Within r2SCAN, CeInNi$_4$ (F$\bar{4}$3m, #216) is found to have a density ρ of 9.34 g/cm^3, a formation energy ΔE$_{cp}$ relative to the most competing phases of -2 meV/atom, a cohesive energy of 4.51 eV/atom and a N(E$_F$) of 1.10 per eV per atom.
the (0 0 1) I$_2$Se$_2$V surface (C2/m, #12) was studied in r2SCAN+D4, where its surface formation energy equals 0.09 J/m2.
In the lab, SiC (phase not stated) shows a mean surface energy of 2.8 J/m² (ceramic). the (10$\bar{1}$2) 4H-silicon carbide surface was studied in r2SCAN+rVV10 (remark: may be polar), where its surface formation energy equals 3.88 J/m2.
An Ag substitutional on Ca in CaMo$_2$O$_7$ (P2$_1$, #4) was studied in r2SCAN, against HSE06's band edges, where its donor ionization energy ΔE$_D$ from the conduction band edge equals 4.02 eV, its acceptor charge transition level referenced to the VBM equals 2.47 eV and its distance of the deepest charge transition level from the closer band edge equals 2.47 eV.
Within an optimally tuned hybrid (PBE-based, with a spin-orbit correction), LuAP perovskite is found to have a computed smallest vertical gap minus fundamental gap at the optimally tuned hybrid level of 0.00 eV.
the (1 1 0) Ag$_{16}$AsB$_8$Ga$_7$S$_{32}$ surface (I$\bar{4}$, #82) was studied in r2SCAN, where its surface formation energy equals 0.28 J/m2.
Within r2SCAN, CoMoP (Pnma, #62) (remark: the magnetic order is undecided) is found to have a largest site-resolved magnetic moment of 0.38 μ_B, a saturation magnetization of 0.04 T, an absolute value of the spin polarization at E$_F$ of 38 % and a min(E$_{non}$-FM) − E$_{FM}$ of 3 meV per magnetic atom.
Within r2SCAN, the (11$\bar{2}$0) Ca$_9$Ge$_5$ surface (P6$_3$/m, #176) is found to have a non-dissociative CH$_4$ adsorption energy with the r2SCAN functional of -0.16 eV.
In experiments on SmZn (Pm-3m), the saturation moment per atom is 0.035 μB (CsCl type). Within r2SCAN, SmZn (Pm$\bar{3}$m, #221) (remark: 4f moments left out; the magnetic order is undecided) is found to have a magnetic moment per atom of 0.10 μ_B/atom.
Within r2SCAN, the (1 3 0) MnPt$_2$Si surface (Cmcm, #63) is found to have a surface formation energy of 1.39 J/m2.
Within r2SCAN+D4, the (0 0 1) AsSbSe$_3$ surface (Pnma, #62) is found to have a surface formation energy of 0.18 J/m2.
Within r2SCAN+rVV10, Cd2SiO4 (Pnma) is found to have an elastic shear modulus of 17 GPa and a Young's modulus of 48 GPa.
Within r2SCAN+rVV10, the (101) surface of ZnIn2SnAs4 (I-42m) is found to have a surface formation energy of 0.82 J/m2.
Within r2SCAN+D4, HfTa$_2$Te$_6$ (C2/m, #12) is found to have an average volume per atom of 28.6 Å^3/atom.
CaFeLaO$_6$Sn (Pc, #7) was studied in r2SCAN+U, where its incompressibility equals 171 GPa.
Within r2SCAN, the (122) surface of Pd4Cu5Si (P-1) is found to have a surface formation energy of 1.49 J/m2.